Computed values

r2SCAN meta-GGA run on SrNi9 in P-3 (remark: the magnetic order is undecided) finished: magnetic moment = 0.00 μB per atom